With r²SCAN+rVV10, we obtain for ClO3F (space group R3m) a formation energy from the elements of -0.2 eV per atom.